| Crystal | Symmetry | System | Theory | Remark | Result |
|---|---|---|---|---|---|
| gamma2′-AuCd | - | - | r²SCAN + SOC | not checked against measurements | ballistic conductance per area (across the (001) plane) 0.761 ×10¹⁵ S/m²; ballistic conductance per area (across the (100) plane) 0.802 ×10¹⁵ S/m²; ballistic conductance per area (across the (010) plane) 0.802 ×10¹⁵ S/m²; ballistic conductance per area (across the (110) plane) 0.802 ×10¹⁵ S/m²; ballistic conductance per area (across the (101) plane) 0.798 ×10¹⁵ S/m²; ballistic conductance per area (across the (011) plane) 0.780 ×10¹⁵ S/m² |
| Pca2₁ HfO$_2$ | - | (101) film at -1% biaxial strain, uniform polarization reversal with the polar and spacer layers swapping roles | r²SCAN+rVV10 | this method missed its lab check; real films switch at far lower fields | intrinsic coercive field from the path's steepest slope (forward) 14.5 MV/cm; intrinsic coercive field from the path's steepest slope (backward) 14.5 MV/cm |
| amorphous InGaZnO4 (cooled at 270 K/ps) | - | Ga atom (bonded to 4 O; 3.44 Å from the defect) at interstitial H (charge +1; as a hydroxyl; nearest metals Ga at 2.3 Å, Zn at 2.5 Å, Zn at 2.6 Å, Ga at 2.6 Å and Zn at 2.8 Å) | r²SCAN | such values missed their lab check; a learned potential made the glass; includes a lasting rearrangement of the glass | quadrupole coupling C_Q of ⁷¹Ga 10.5 MHz; field-gradient asymmetry η 0.86 |
| reaction CNH* → NH* + C* on Sc/Si-terminated ScSi(010) (axes c < a < b) | - | - | optB88-vdW//rev-vdW-DF2 | the same calculation in rev-vdW-DF2 missed its lab check; the program warned about an electronic state | activation barrier from the adsorbed reactant 1.09 eV |
| Ti2Ag | I4/mmm | r2SCAN structure | r²SCAN + Boltzmann transport with a constant mean free path | this method missed its lab check | apparent carrier density from the size of the mean Hall coefficient at 295 K 4.97 ×10²² cm⁻³; Hall mobility at 295 K per nm of mean free path 0.859 cm²/(V s) |
| dissociation of adsorbed RuI$_2$ into adsorbed RuI and adsorbed I on the Ru/Si-terminated (110) surface of CsCl-type RuSi | - | - | rev-vdW-DF2 | this method missed its lab check | activation barrier from the adsorbed reactant 0.63 eV |
| amorphous Si$_2$N$_2$O substrate exposing 1.7 NH$_2$, 3.4 OH and 3.4 NH sites per square nanometer | - | reaction O-H* + MoF6 → O-MoF5* + HF, 1.18 nm² cell, gas at 10 Pa | transition-state theory on r²SCAN+rVV10 | not checked against measurements; its edge-sharing tetrahedra may be unusually reactive; one patch of a glass that a learned potential made; the slab has a lower form | Arrhenius activation energy of desorption of the gaseous product (250 °C) 0.55 eV; log10 of the prefactor of desorption of the gaseous product in s⁻¹ (250 °C) 15.9; log10 of the rate constant of desorption of the gaseous product in s⁻¹ (250 °C) 10.5 |
| amorphous TiO$_2$ with 4.1 OH/nm² | - | reaction O-[C5H13O2Si]* + MoO2Cl2 → O-MoOCl2(O[C5H13O2Si])* at a full inhibitor layer of trimethoxy(propyl)silane (bound by Si(nPr)(OMe)3 + H* → SiC5H13O2* + CH4O; 2.0 per nm²), less one molecule per cell,, 1.46 nm² cell | ωB97M-V//r²SCAN+rVV10 | not checked against measurements; from a constrained structure, not a true saddle; one patch of a glass that a learned potential made | transition-state energy (relative to the separated reactants) -0.22 eV; activation barrier (from the adsorbed state) 1.08 eV |
| the gas-phase dissociative electron attachment e⁻ + SiMe(OEt) → Si(OEt)⁻ + CH3 | - | - | PBE0-D3(BJ)//ωB97X-D3(BJ) | not checked against measurements | thermochemical threshold energy at 0 K 2.51 eV |
| amorphous indium gallium oxide with an atomic In:Ga ratio of 1:2 | - | O atom (bonded to 1 In and 2 Ga; 3.96 Å from the defect) at interstitial H (charge -1; as H on metal; nearest metals In at 1.9 Å, In at 1.9 Å, Ga at 2.7 Å, Ga at 2.8 Å and Ga at 3.3 Å) | HSE06 on r²SCAN geometries | such values missed their lab check; a learned potential made the glass; usually not the lowest form at this charge | quadrupole coupling C_Q of ¹⁷O 5.15 MHz |
| Ta | No. 229 | under a constant hydrostatic tension of 2 GPa, in tension along [111], other stresses relaxed, stress and strain counted from the hydrostatic state | PBEsol | past the first instability in r2SCAN | true tensile stress (at 35% tensile strain) 29.0 GPa; true tensile stress (at 37.5% tensile strain) 28.9 GPa; true tensile stress (at 40% tensile strain) 27.6 GPa |
| amorphous Al$_2$O$_3$ with 7.2 OH/nm² | - | reaction Mo(cht)(CO)3 → Mo(cht)(CO)2* + CO (Mo(cht)(CO)3 = tricarbonyl(cycloheptatriene)molybdenum) at a full inhibitor layer of bis(dimethylamino)dimethylsilane (bound by SiMe2(NMe2)2 + H* → SiC4H12N* + C2H7N; 1.8 per nm²), less one molecule per cell,, 1.11 nm² cell, gas at 10 Pa | transition-state theory on r²SCAN+rVV10 | not checked against measurements; one patch of a glass that a learned potential made; the slab has a lower form; with estimated vibrations | Arrhenius activation energy of the reaction from the adsorbed state (250 °C) 1.54 eV; log10 of the prefactor of the reaction from the adsorbed state in s⁻¹ (250 °C) 13.1; log10 of the rate constant of the reaction from the adsorbed state in s⁻¹ (250 °C) -1.8; log10 of the reverse rate constant in s⁻¹ (250 °C) 7.9; log10 of the reaction probability per collision (250 °C) -10.4 |
| bilayer of H-MoSTe (Te-Mo-S from the bottom) on WSe2 sliding from AbA BaB to AbA CbC stacking | - | sites lettered from the bottom, anions in capitals, strained to a common lattice | LDA | not checked against measurements | peak interlayer shear stress (out of AbA BaB stacking) 1028 MPa |
| HfZrO$_4$ | No. 7 | Al$_{\mathrm{Zr}}$, polar orthorhombic phase, Hf and Zr in alternate (001) planes, charge +1, spin 1, about C1 symmetry, nucleus: O with 1 Al at 1.95 Å, 1 Zr at 2.05 Å and 1 Hf at 2.19 Å, 2.4 Å from the atom with the most spin | PBEsol on HSE06 geometries | a lower, rearranged state exists | isotropic ¹⁷O hyperfine coupling a -12.0 MHz; axial ¹⁷O hyperfine coupling b (A∥ = a + 2b) -14.4 MHz; quadrupole coupling eQVzz/h of ¹⁷O -2.10 MHz; net spin on the atom (in its Voronoi cell) 0.229 electrons |
| isolated system of one neutral nickel atom and one neutral ruthenium atom | - | lowest electronic state found, spin-unrestricted | scalar-relativistic Hartree-Fock | unlike r2SCAN's | net number of unpaired spins (1.5 Å apart) 4; net number of unpaired spins (1.8 Å apart) 6; net number of unpaired spins (2 Å apart) 6 |
| one added water molecule (whole or as two hydroxyls) in amorphous In-Ga-Zn oxide (In:Ga:Zn = 4:1:1) | - | at a site beside a void where it rests at charge 0 as two hydroxyls, with O bonded to Zn at 2.08 Å, In at 2.26 Å, In at 2.26 Å, and O bonded to In at 2.09 Å, In at 2.17 Å, Fermi level at the conduction band minimum, against water vapour | DD-PBE0 | a learned potential made the glass; not checked against measurements, and a related check on crystals missed; without dispersion; one site in one model | formation energy (charge 0) -0.83 eV |